Computed values

When a Zn atom (bonded to 4 O; 3.16 Å from the defect) at interstitial H (charge -1; as H on metal; nearest metals Ga at 1.6 Å, Zn at 3.1 Å, Zn at 3.2 Å, Ga at 3.2 Å and Zn at 3.3 Å) in reduced-density amorphous InGaZnO4 (ρ = 5.24 g cm⁻³) is calculated with r²SCAN (remark: not checked against measurements; a learned potential made the glass; usually not the lowest form at this charge; without the cell's charged background, about 0.2 eV higher per unit of positive charge; with the core hole its sign may differ), the initial-state Zn 1s core-level binding energy shift relative to the Zn average in the defect-free film is -0.41 eV and the ΔEB(Zn 1s, initial state) with respect to the same site in the defect-free cell is 0.04 eV.